* MnF4 in Pna21, temperature: 300: r²SCAN+U (remark: without scattering by spins) phonon thermal conductivity κph in the direction where it is highest, from the Boltzmann equation with r2SCAN+U at 300 K 0.50 W/m-K, directionally averaged isotopically pure lattice thermal conductivity κ_lat at 300 K from the Boltzmann transport equation with r²SCAN+U 0.45 W/m-K, lattice thermal conductivity along the a axis at 300 K from the Boltzmann transport equation with r2SCAN+U 0.47 W/m-K, lattice thermal conductivity along the b axis at 300 K (BTE, r2SCAN+U) 0.37 W/m-K, r²SCAN+U Boltzmann transport lattice thermal conductivity κ_lat along [001] at 300 K 0.50 W/m-K
* Pr2CoGaO6 in R-3, no. 148, temperature: 300: r²SCAN+U phonon thermal conductivity κph in the direction where it is highest, from the Boltzmann equation with r2SCAN+U at 300 K 3.76 W/m-K, directionally averaged isotopically pure lattice thermal conductivity κ_lat at 300 K from the Boltzmann transport equation with r²SCAN+U 3.15 W/m-K, four-phonon contribution to the total scattering rate of heat-carrying phonons at 300 K (BTE, r2SCAN+U) 16 %, thermal-conductivity-weighted median phonon mean free path Λ50 at 300 K (Boltzmann transport, r2SCAN with Hubbard U) 9.5 nm, lattice thermal conductivity along the a axis at 300 K from the Boltzmann transport equation with r2SCAN+U 2.84 W/m-K, lattice thermal conductivity along the b axis at 300 K (BTE, r2SCAN+U) 2.84 W/m-K
* Sm2CoAlO6 in R-3, no. 148, temperature: 300: r²SCAN+U phonon thermal conductivity κph in the direction where it is highest, from the Boltzmann equation with r2SCAN+U at 300 K 4.86 W/m-K, directionally averaged isotopically pure lattice thermal conductivity κ_lat at 300 K from the Boltzmann transport equation with r²SCAN+U 4.16 W/m-K, four-phonon contribution to the total scattering rate of heat-carrying phonons at 300 K (BTE, r2SCAN+U) 17 %, thermal-conductivity-weighted median phonon mean free path Λ50 at 300 K (Boltzmann transport, r2SCAN with Hubbard U) 14.8 nm
* La2CoGaO6 in R-3, temperature: 300: r²SCAN+U phonon thermal conductivity κph in the direction where it is highest, from the Boltzmann equation with r2SCAN+U at 300 K 4.04 W/m-K, r2SCAN+U BTE phonon thermal conductivity κph in the direction of poorest heat conduction at 300 K 2.99 W/m-K, ratio of maximum to minimum directional lattice thermal conductivity at 300 K from the Boltzmann transport equation with r2SCAN+U 1.35, directionally averaged isotopically pure lattice thermal conductivity κ_lat at 300 K from the Boltzmann transport equation with r²SCAN+U 3.34 W/m-K, average frequency-normalised phonon broadening at 300 K at the r2SCAN+U level 2.9 %, relative contribution of phonon coherences to the lattice thermal conductivity at 300 K (BTE, r2SCAN+U) 13 %
* 2H delafossite CuCoO2, temperature: 300: r²SCAN+U phonon thermal conductivity κph in the direction where it is highest, from the Boltzmann equation with r2SCAN+U at 300 K 130.39 W/m-K, r2SCAN+U BTE phonon thermal conductivity κph in the direction of poorest heat conduction at 300 K 120.32 W/m-K, ratio of maximum to minimum directional lattice thermal conductivity at 300 K from the Boltzmann transport equation with r2SCAN+U 1.08, directionally averaged isotopically pure lattice thermal conductivity κ_lat at 300 K from the Boltzmann transport equation with r²SCAN+U 126.69 W/m-K, average phonon linewidth-to-frequency ratio at 300 K from the Boltzmann transport equation with r2SCAN+U 1.0 %, relative contribution of phonon coherences to the lattice thermal conductivity at 300 K (BTE, r2SCAN+U) 0.0 %